Sc5PdGe4 (P4/mmm) was studied in AM05, where its average DOS within approximately ±0.2 eV of the Fermi level equals 0.787 states/eV per atom.
Co₆Fe₃Al₂In intermetallic (Immm, #71) (-2.25% uniaxial deformation along [100]) was studied in HSE06 hybrid DFT, where its average DOS within approximately ±0.4 eV of the Fermi level equals 0.305 states/eV per atom, its spin polarisation in the vicinity of the Fermi level equals -21.02 % and its maximum site-projected spin moment equals 3.207 Bohr magnetons.
calcium diiodide (Pnma, #62) was studied in GGA-PBEsol, where its crystal density equals 4.048 g cm⁻³, its avg. NN distance r_NN equals 3.097 Å, its lattice constant a equals 15.15 Å, its b equals 4.486 Å, its unit-cell edge length c equals 7.094 Å and its average distance from the Ca site to its 7 nearest neighbors equals 3.298 Å. Experiment gives CaI2 (P-3m1) a density of 3.96 g/cm³ (288 to 298 K).
Within PBEsol+DMFT, HfPd2O6 (P-31m) is found to have a highest long-lived on-site d-electron moment in the paramagnetic (PM) phase of 0.000 Bohr magnetons and a max. d-shell μ_inst of 1.095 Bohr magnetons.
PtSn₄ intermetallic (Ccce, #68) (under +2.25% shear between [010] and [001]) was studied in TM, where its average DOS within approximately ±0.2 eV of the Fermi level equals 0.314 states/eV per atom.
Ti3VC2P2 (P-3m1) was studied in r²SCAN+SOC (remark: doubtful: it includes the strain energy of another functional's geometry), where its formation energy from the elements equals -1.08 eV atom⁻¹.
Within GGA-PBEsol, Pd3Cu4 (Immm) is found to have an average DOS within approximately ±0.2 eV of the Fermi level of 0.427 states/eV per atom.
Nb2MnFeIr2Al2 (P-4m2) was studied in GGA-PBEsol, where its atomic volume equals 13.9 Å³/atom.